{"formula": "monoclinic HfO2", "sg": "P21/c", "case": "Nb on Hf's site next to interstitial O, charge -2, spin 1/2, about C1 symmetry, nucleus: O with 3 Hf at 2.14 to 2.21 Å and 1 Nb at 2.32 Å, 2.32 Å from the atom with the most spin", "xc": "HSE06", "principal ¹⁷O hyperfine value (smallest in size) [MHz]": 0.99, "principal ¹⁷O hyperfine value (middle in size) [MHz]": 1.73, "principal ¹⁷O hyperfine value (largest in size) [MHz]": -5.13, "core-polarization part of the isotropic ¹⁷O hyperfine coupling [MHz]": 0.72}